First-principles data

- R-niobia: r2SCAN shifted to the HSE06 gap real part of the refractive index for E ∥ b at 589 nm 2.11, refractive index at 589 nm for light polarized at 11° to a 2.12, principal index of refraction at λ = 589 nm with vibration direction 12° from c 2.31 [experiment: Nb2O5 (B, C2/c): refractive index = 2.64 (at 632.8 nm)]
- Sc3CoRu2Ga3 (space group P-62m): r2SCAN real dielectric function ε_1(633 nm) -0.56, imaginary relative permittivity (2nk) at 633 nm 17
- Hf₄Fe₃Ni (space group Pmmm): r2SCAN calculated bandgap 0.00 eV
- Sr₂NiN₂ (space group I4/mmm): r2SCAN shear modulus 40.7 GPa, Young's modulus 104 GPa, Poisson's ratio (μ) 0.28, density ρ 4.79 g/cm3, incompressibility K 76.5 GPa, Ranganathan–Ostoja-Starzewski anisotropy index 0.64
- NiCu₂Al₆ (space group Immm): r2SCAN ω_p 7.66 eV, rms band velocity at the Fermi level 10.4 ×10⁵ m/s, resistivity–mean free path product (ρλ) 9.04 ×10⁻¹⁶ Ω m², lowest free-carrier plasma energy 7.40 eV, maximum Drude plasma frequency 7.96 eV, electrical resistivity times electron mean free path (ρ·λ) for transport along the best axis 8.37 ×10⁻¹⁶ Ω m²
- Ti₂NbPt (space group Ama2): r2SCAN average volume of titanium atoms by Bader partitioning 11.2 Å3, average volume of niobium atoms by Bader partitioning 16.9 Å3, average volume of platinum atoms by Bader partitioning 26.1 Å3
- Ag₂AuSbS₄ (space group Pmn2₁), antimony-121 Mössbauer spectra: r2SCAN δ_IS (Sb, rel. to InSb) 1.08 mm/s, antimony nuclear quadrupole coupling e²Qq 3.80 mm/s, electric field gradient V_zz at Sb -8.66 ×10²¹ V/m², Sb quadrupolar asymmetry parameter η_Q 0.78
- Y₃Mg₂Rh₃Zn (space group Amm2): r2SCAN cell volume per atom 19.9 Å^3/atom
- Li₆VAt₈ (space group Fm3̄m): r2SCAN+rVV10 average volume of lithium atoms by Bader partitioning 4.3 Å3, average volume of vanadium atoms by Bader partitioning 14.6 Å3, average volume of astatine atoms by Bader partitioning 52.2 Å3
- Y₅TiP₆ (space group C2/m): r2SCAN (remark: metallic, and in good metals electrons carry most of the heat) ratio of bulk to shear moduli (K/G) 1.42, longitudinal elastic wave velocity (v_l) 6.52 km s⁻¹, S-wave velocity V_S 3.93 km s⁻¹, average speed of sound 4.35 km s⁻¹, Debye characteristic temperature 465 K, κ_min 1.0 W m⁻¹ K⁻¹
- SrPtO₃ (space group P6₃mc): HSE06 calculated smallest direct gap 3.80 eV, calculated electronic band gap E_g with SOC included 3.53 eV, calculated direct gap E_g,dir with spin-orbit coupling included 3.65 eV
- CaMnOsP₂ (space group I4̄m2): r2SCAN cell volume per atom 15.8 Å^3/atom